| formula | symmetry | system | method | remark | result |
|---|---|---|---|---|---|
| Pd3AuN(110) surface | Pm-3m | - | r2SCAN | - | surface energy 1.46 J/m2 |
| K3SbO | P3m1 | - | r2SCAN+rVV10 | - | bulk modulus 14 GPa |
| Co3PtCu2 | P-3m1 | - | r2SCAN | - | density 11.58 g/cm³; energy above competing phases 72 meV/atom; cohesive energy 4.63 eV/atom; states at Fermi level 0.48 per eV per atom |
| La3ThW6O24 | P1 | no spin | HSE06 | - | volume 15.1 Å³/atom |
| Zr3Si2(221) surface | P4/mbm | - | r2SCAN | - | surface energy 2.09 J/m2 |
| orthorhombic SrIrO3(110) surface | - | - | r2SCAN | - | surface energy 1.22 J/m2 |
| Ba2GeO4 | Pna2_1 | Cl_i defect | the study of a defect (r2SCAN, against HSE06's band edges, with one trapped carrier's self-interaction removed) | - | defect's formation energy in mid-gap, under the growth that favours it 2.41 eV; mid-gap cost of interstitial Cl from its element 0.66 eV |
| Zr4BN | Imma | - | r2SCAN | - | formation energy -0.91 eV/atom |
| NaSrCaNF2 | P3m1 | - | r2SCAN | - | density 3.59 g/cm³; energy above competing phases 39 meV/atom; cohesive energy 4.31 eV/atom |
| GaB31N32 | P-43m | - | HSE06 | - | theoretical band gap 5.67 eV |
| Cu2HgGeSeS3 | Cm | - | r2SCAN | - | volume 20.7 Å³/atom |
| V2Cd2C | P-3m1 | - | r2SCAN | the magnetic order is undecided | largest atomic moment 0.12 μB; magnetisation 0.05 T; size of the spin polarisation at Fermi level 26 %; lead of parallel spins over the best other order 2 meV per magnetic atom |